Simulation summary

PBEsol run on NiPtCu6 in P4/mmm, tetragonal finished: atomic volume = 11.7 Å³ per atom
MACE-MPA-0 (machine-learned potential) run on Ta7Rh6 in R-3m finished: atomic volume = 16.2 Å³ per atom
PBEsol run on LuWN3 in R3c finished: lowest optical phonon frequency at Γ (imaginary shown as negative) = 107.0 cm-1, orientationally averaged electronic relative permittivity εr,∞ = 13.29, static refractive index n(0) averaged over directions = 3.645
HSE06 run on MgFe2O3 in Immm, orthorhombic, on the lattice of MgCu2O3 finished: net magnetic moment μ = 1.33 μB/atom
r2SCAN+D3(BJ) run on TaNb2MoS8 in P-6m2, hexagonal finished: mean density of states in a window of roughly ±0.4 eV centred on EF = 0.509 states/eV per atom
r2SCAN run on ScFe2CoC in P4/mmm, tetragonal (remark: doubtful: two programs disagree under PBEsol) finished: net magnetic moment μ = 1.06 μB/atom
HSE06 run on Hf4ZrTiN4O6 in Cm, monoclinic finished: calculated electronic band gap = 3.42 eV
MACE-MPA-0 (machine-learned potential) run on zinc metagermanate (ZnGeO3) in R-3c, rhombohedral finished: atomic volume = 9.9 Å³ per atom